Calculated properties

Nb2CAs MAX phase [#194], (0001) slab by r2SCAN => E_vac − E_F 5.43 eV
tetragonal Bi3PbIn4 [#140], (100) slab by r2SCAN => E_vac − E_F 3.96 eV
MnP-type PtSi, (210) slab by r2SCAN => E_vac − E_F 5.23 eV; vs experiment: PtSi (Pnma): work function = 4.97 eV
rhombohedral Ni3Ca [#166], (10-11) slab by r2SCAN => E_vac − E_F 2.87 eV
orthorhombic Zn5Fe3 [#65], (111) slab by r2SCAN => E_vac − E_F 4.42 eV
orthorhombic Hf3As2 [#62], (201) slab by r2SCAN => E_vac − E_F 3.78 eV
tetragonal CuNbSi [#129], (111) slab by r2SCAN => E_vac − E_F 4.80 eV
Sc3MgAu4 [R-3m], (12-38) surface by r2SCAN => E_vac − E_F 3.51 eV
tetragonal Ag3Hf [#129], (001) slab by r2SCAN => E_vac − E_F 4.14 eV
orthorhombic Sn2CuBa [#63], (110) slab by r2SCAN+rVV10 => E_vac − E_F 2.79 eV
orthorhombic PbHg5 [#59], (102) slab by r2SCAN+rVV10 => E_vac − E_F 4.19 eV
orthorhombic Sc3SeS2 [#71], (010) slab by r2SCAN => E_vac − E_F 2.85 eV
rhombohedral Al6C3N2 [#166], (0001) slab by r2SCAN+rVV10 => E_vac − E_F 3.68 eV
rhombohedral Rh4Mg3Sb [#166], (11-20) slab by r2SCAN => E_vac − E_F 4.33 eV
Heusler GaNbNi2, (331) slab, non-spin-polarized by r2SCAN => E_vac − E_F 4.66 eV
AlB2-type YB2 [P6/mmm], (11-22) surface by r2SCAN => E_vac − E_F 3.02 eV
orthorhombic Ni4Sr3Li3N4 [#71], (001) slab, non-spin-polarized by LDA => E_vac − E_F 2.40 eV
VMnGa5 [Cmmm], (110) surface by r2SCAN => E_vac − E_F 4.40 eV
monoclinic Hf5O2 [#15], (112) slab by r2SCAN => E_vac − E_F 3.80 eV
Pr2Ni [C2/m], (201) surface, no spin by r2SCAN => E_vac − E_F 2.51 eV
tetragonal Sn2Ag2Sr [#139], (103) slab by r2SCAN+rVV10 => E_vac − E_F 3.91 eV
orthorhombic Bi2Ca [#63], (130) slab by r2SCAN+rVV10 => E_vac − E_F 3.70 eV
orthorhombic Nb6Si5 [#72], (031) slab by r2SCAN => E_vac − E_F 4.02 eV
tetragonal NiCoScSi3 [#139], (110) slab, non-spin-polarized by r2SCAN => E_vac − E_F 4.28 eV
Dy [P63/mmc], (20-21) surface by r2SCAN+rVV10 => E_vac − E_F 3.36 eV; vs experiment: Dy (A3 (hcp), P63/mmc): work function = 3.09 eV (thermionic)
tetragonal Ga2Zn2Pr [#139], (101) slab by r2SCAN => E_vac − E_F 3.24 eV
orthorhombic Al5NiFe [#63], (100) slab, non-spin-polarized by r2SCAN => E_vac − E_F 4.39 eV
cubic InZr3 [#221], (110) slab by r2SCAN => E_vac − E_F 3.92 eV
orthorhombic AlCu4Pr [#65], (201) slab by r2SCAN => E_vac − E_F 3.69 eV
rhombohedral ZrHf2C2 [#166], (01-18) slab by r2SCAN => E_vac − E_F 3.35 eV
perovskite RhCaO3, (121) slab by r2SCAN => E_vac − E_F 5.38 eV
Nb8In [I4/mmm], (301) surface by r2SCAN => E_vac − E_F 4.47 eV